DFT results

Formula; Space group; Case; Method; Remark; Change in zirconium 3d binding energy from its perfect-crystal value [eV]
monoclinic ZrO2; P21/c; interstitial O next to interstitial O, charge -2, atom: Zr with 9 O at 2.08 to 2.74 Å, 2.1 Å from the defect; PBEsol ΔSCF on r²SCAN geometries; such values missed their lab check, which had only other elements; -0.57